Calculated properties

compound  space group  system  functional  remark  result
titanium nitride (TiN)  Fm-3m, #225  cleavage fracture on a (100) plane decorated with Ir_Ti substitutional defects, Ir at 2.79 atoms per nm² = 1 per 4 primitive cells of the plane, no net charge, fracture between atomic planes spaced 2.12 Å, Ti+N-terminated on both sides  r2SCAN  -  cleavage stress σ at an opening of 0.25 Å (unrelaxed) 27.8 GPa; cleavage stress σ at an opening of 0.34 Å (unrelaxed) 29.0 GPa; cleavage stress σ at an opening of 0.45 Å (unrelaxed) 27.9 GPa; cleavage stress σ at an opening of 0.65 Å (unrelaxed) 21.5 GPa; cleavage stress σ at an opening of 0.9 Å (unrelaxed) 14.8 GPa; cleavage stress σ at an opening of 1.4 Å (unrelaxed) 6.21 GPa
lead selenide (PbSe)  Fm-3m, #225  cleavage along the (111) plane, cleaved between atomic layers 1.78 Å apart, one surface Se-terminated and the other Pb-terminated  r2SCAN  -  cleavage stress σ at an opening of 1.05 Å (unrelaxed) 13.4 GPa; cleavage stress σ at an opening of 1.4 Å (unrelaxed) 11.2 GPa; cleavage stress σ at an opening of 1.9 Å (unrelaxed) 6.89 GPa; cleavage stress σ at an opening of 2.6 Å (unrelaxed) 3.16 GPa; cleavage stress σ at an opening of 3.6 Å (unrelaxed) 1.11 GPa
gallium oxide (Ga2O3)  C2/m, #12  cleavage along the (101) plane, β-Ga₂O₃-type cell with a longest and b shortest, β = 104°, split along a corrugated surface, sides interdigitated by 1.27 Å and both ending in gallium atoms  r2SCAN  this cut was chosen for its relaxed work, and a flat one may break fewer bonds  cleavage stress σ at an opening of 0.15 Å (unrelaxed) 30.4 GPa; cleavage stress σ at an opening of 0.3 Å (unrelaxed) 42.7 GPa; cleavage stress σ at an opening of 0.45 Å (unrelaxed) 44.8 GPa; cleavage stress σ at an opening of 0.6 Å (unrelaxed) 43.1 GPa; cleavage stress σ at an opening of 0.8 Å (unrelaxed) 37.0 GPa; cleavage stress σ at an opening of 1.05 Å (unrelaxed) 28.4 GPa
cobalt (Co)  P6_3/mmc, #194  cleavage along the (01-12) plane, bulk interplanar distance at the cut d = 0.97 Å  PBEsol  -  cleavage stress σ at an opening of 0.15 Å (unrelaxed) 20.6 GPa; cleavage stress σ at an opening of 0.3 Å (unrelaxed) 31.5 GPa; cleavage stress σ at an opening of 0.45 Å (unrelaxed) 36.6 GPa; cleavage stress σ at an opening of 0.6 Å (unrelaxed) 37.7 GPa; cleavage stress σ at an opening of 0.8 Å (unrelaxed) 35.8 GPa; cleavage stress σ at an opening of 1.05 Å (unrelaxed) 31.0 GPa
Cu  Fm-3m  cleavage through a sheet of interstitial O in the (100) plane, 3.92 O per nm² or 1 per 4 primitive cells of the plane, neutral cell, cut between atomic planes 1.79 Å apart  r2SCAN  -  cleavage stress σ at an opening of 0.25 Å (unrelaxed) 14.0 GPa; cleavage stress σ at an opening of 0.45 Å (unrelaxed) 17.0 GPa; cleavage stress σ at an opening of 0.5 Å (unrelaxed) 17.1 GPa; cleavage stress σ at an opening of 0.65 Å (unrelaxed) 16.4 GPa; cleavage stress σ at an opening of 0.9 Å (unrelaxed) 13.7 GPa; cleavage stress σ at an opening of 1.4 Å (unrelaxed) 8.48 GPa
magnesium oxide (MgO)  Fm-3m, #225  cleavage along the (111) plane, cleaved between atomic layers 1.21 Å apart, one surface O-terminated and the other Mg-terminated  r2SCAN  -  cleavage stress σ at an opening of 1.4 Å (unrelaxed) 53.2 GPa; cleavage stress σ at an opening of 1.9 Å (unrelaxed) 19.7 GPa; cleavage stress σ at an opening of 2.6 Å (unrelaxed) 6.38 GPa; cleavage stress σ at an opening of 3.6 Å (unrelaxed) 2.21 GPa
hafnium disulfide (HfS2)  P-3m1, #164  cleavage along the (10-10) plane, 1T polytype, split across a 1.05 Å interplanar gap, sulfur exposed on both sides  r2SCAN+rVV10  -  cleavage stress σ at an opening of 0.15 Å (unrelaxed) 9.20 GPa; cleavage stress σ at an opening of 0.3 Å (unrelaxed) 14.1 GPa; cleavage stress σ at an opening of 0.45 Å (unrelaxed) 16.0 GPa; cleavage stress σ at an opening of 0.53 Å (unrelaxed) 16.2 GPa; cleavage stress σ at an opening of 0.6 Å (unrelaxed) 16.1 GPa; cleavage stress σ at an opening of 0.8 Å (unrelaxed) 14.5 GPa